Compound  System  Method  Remark  Lower bound on the base-10 logarithm of the uptake rate on Ru(0001) relative to Al$_{2}$O$_{3}$ at 150 °C  Lower bound on the base-10 logarithm of the uptake rate on Ru(0001) relative to Al$_{2}$O$_{3}$ at 350 °C  Upper limit of the log10 uptake-rate ratio Ru(0001)/Al$_{2}$O$_{3}$ at 150 °C  Upper limit of the log10 uptake-rate ratio Ru(0001)/Al$_{2}$O$_{3}$ at 350 °C
bare Ru(0001) versus amorphous Al2O3 with 7.2 OH per nm²  initial uptake of isopropoxodimethylaluminium after the inhibitor acetic acid (100 Pa; a layer with a one-molecule gap in each cell wherever it stays), precursor at 10 Pa  transition-state theory on optB88-vdW//r2SCAN+rVV10 (no better than guessing on published processes)  r2SCAN+rVV10 missed its lab check on sticking probabilities; first steps on ideal surfaces, not a film's selectivity; one patch of a glass that a learned potential made; the limits are for a further step that takes 1 s or no time; the slab has a lower form; this approach missed its lab check on selectivity; uptake on Al2O3 may be too low; uptake on Ru(0001) may be too low  -0.8  1.9  5.6  4.3